LiBa2Sr2Bi3O12 (Fmmm) / r²SCAN (remark: doubtful: the cell and its end members may not have kept one structure) / mixing energy relative to LiBa4Bi3O12 and LiSr4Bi3O12 in the Im-3m structure 1.288 meV per atom